1. amorphous SiO2 with 4.1 OH per nm², band of the symmetric Si-C stretch of CH3 bonded to Si (mixed with the motion of the slab's own bonds; one mode per cell) at the reacting site after the step O-H* + SiMe3(NMe2) → O-SiMe2(NMe2)* + CH4, 1.5 nm² cell: r2SCAN+rVV10 (remark: one small patch, and a learned potential made the glass; noisy force constants; the product may have lower forms) Cartesian IFC between the bonded atoms in the bond direction 15.7 eV/Å²
2. AlN(0001), with OH on three in four of the top Al atoms and H2O on the rest, band of the O-H stretch of hydrogen-bonded OH2 bonded to Al (the 4th highest in wavenumber of 6 such; one mode per cell), 1.0 nm² cell: r2SCAN+rVV10 (remark: the slab has an unscreened polarization field; noisy force constants) Cartesian IFC between the bonded atoms in the bond direction 28.1 eV/Å²